In2Ga3AlP6 (space group Pmm2); PET-MAD-S 1.6 (machine-learned potential); shear modulus (Hill average) 42.03 GPa; Young's modulus (Hill average) 106.0 GPa; Poisson's ratio (Hill average) 0.261; Vickers hardness (empirical estimate) 6.347 GPa; longitudinal speed of sound in a polycrystal 5.630 km/s; transverse speed of sound in a polycrystal 3.203 km/s
Ba₂SbZnN (space group #123); PBEsol; shear modulus (Hill average) 26.54 GPa; Young's modulus (Hill average) 66.58 GPa; elastic constant C11 91.96 GPa; elastic constant C12 12.80 GPa; elastic constant C13 24.04 GPa; elastic constant C33 103.0 GPa
NiAl₇ (space group #225); PBEsol; shear modulus (Hill average) 55.70 GPa; Young's modulus (Hill average) 141.5 GPa; elastic constant C11 201.5 GPa; elastic constant C12 53.36 GPa; elastic constant C44 45.97 GPa; Poisson's ratio (Hill average) 0.270
Hg3CdS2Se2 (space group Cmm2); PBEsol; shear modulus (Hill average) 14.88 GPa; Young's modulus (Hill average) 40.98 GPa; Poisson's ratio (Hill average) 0.377; longitudinal speed of sound in a polycrystal 3.233 km/s; transverse speed of sound in a polycrystal 1.434 km/s; elastic Debye temperature 160.9 K
TaWPd₆ (space group #65); PET-OMat-S (machine-learned potential); shear modulus (Hill average) 79.51 GPa; Young's modulus (Hill average) 211.7 GPa; highest zone-centre vibration of the computed cell 225.1 cm⁻¹; energy of mixing from TaPd3 and WPd3 in the I4/mmm structure 0.856 meV/atom; Poisson's ratio (Hill average) 0.331; longitudinal speed of sound in a polycrystal 4.813 km/s
Cd₆Te₅Se (space group #8); PET-OMat-S (machine-learned potential); shear modulus (Hill average) 13.51 GPa; Young's modulus (Hill average) 36.02 GPa; highest zone-centre vibration of the computed cell 162.2 cm⁻¹; energy of mixing from CdSe and CdTe in the R3m structure 6.790 meV/atom; Poisson's ratio (Hill average) 0.333; longitudinal speed of sound in a polycrystal 3.142 km/s
In2GeTe (space group I-42d); PET-MAD-S 1.6 (machine-learned potential); shear modulus (Hill average) 19.84 GPa; Young's modulus (Hill average) 51.85 GPa; elastic constant C11 59.81 GPa; elastic constant C12 36.22 GPa; elastic constant C13 36.26 GPa; elastic constant C33 65.02 GPa
Zr2InAl (space group Cmmm); PET-OMAD-S (machine-learned potential); shear modulus (Hill average) 52.05 GPa; Young's modulus (Hill average) 133.3 GPa; Poisson's ratio (Hill average) 0.281; longitudinal speed of sound in a polycrystal 5.036 km/s; transverse speed of sound in a polycrystal 2.780 km/s; elastic Debye temperature 339.9 K
ZnAl2B6 (space group P6/mmm); PET-OMat-S (machine-learned potential); shear modulus (Hill average) 78.73 GPa; Young's modulus (Hill average) 205.8 GPa; elastic constant C11 528.2 GPa; elastic constant C12 113.3 GPa; elastic constant C13 -12.50 GPa; elastic constant C33 409.6 GPa
Rb₂ZnSnTe₄ (space group #121); PET-OMAD-S (machine-learned potential); shear modulus (Hill average) 10.85 GPa; Young's modulus (Hill average) 27.11 GPa; elastic constant C11 29.94 GPa; elastic constant C12 9.78 GPa; elastic constant C13 9.77 GPa; elastic constant C33 46.87 GPa
Al4PAs3 (space group P-4m2); PET-OMat-S (machine-learned potential); shear modulus (Hill average) 41.16 GPa; Young's modulus (Hill average) 103.5 GPa; elastic constant C11 134.0 GPa; elastic constant C12 27.24 GPa; elastic constant C13 51.96 GPa; elastic constant C33 108.3 GPa
AgHg₂ScSe₃S (space group #8); PET-OMat-S+D3(BJ) (machine-learned potential); shear modulus (Hill average) 8.34 GPa; Young's modulus (Hill average) 23.64 GPa; Poisson's ratio (Hill average) 0.416; longitudinal speed of sound in a polycrystal 3.044 km/s; transverse speed of sound in a polycrystal 1.153 km/s; elastic Debye temperature 129.5 K
CoNi₅Mg₂C₂ (space group #139); SevenNet-0 (machine-learned potential); shear modulus (Hill average) 24.84 GPa; Young's modulus (Hill average) 70.50 GPa; highest zone-centre vibration of the computed cell 542.0 cm⁻¹; energy of mixing from Co3MgC and Ni3MgC in the Pm-3m structure 4.243 meV/atom; Poisson's ratio (Hill average) 0.419; longitudinal speed of sound in a polycrystal 5.289 km/s
W₃TiRh₂ (space group #42); PET-MAD-S 1.6 (machine-learned potential); shear modulus (Hill average) 63.93 GPa; Young's modulus (Hill average) 176.8 GPa; Poisson's ratio (Hill average) 0.383; longitudinal speed of sound in a polycrystal 4.880 km/s; transverse speed of sound in a polycrystal 2.129 km/s; elastic Debye temperature 285.2 K
Pb6Se5Te (space group C2/m); PBEsol; shear modulus (Hill average) 29.10 GPa; Young's modulus (Hill average) 73.47 GPa; Poisson's ratio (Hill average) 0.263; longitudinal speed of sound in a polycrystal 3.288 km/s; transverse speed of sound in a polycrystal 1.866 km/s
AuCuInGaTe3Se (space group P1); r2SCAN; shear modulus (Hill average) 18.49 GPa; Young's modulus (Hill average) 47.38 GPa; energy of mixing from AuCuInGaTe4 and AuCuInGaSe4 in the I-4 structure 8.259 meV/atom; Poisson's ratio (Hill average) 0.281; longitudinal speed of sound in a polycrystal 3.050 km/s; transverse speed of sound in a polycrystal 1.683 km/s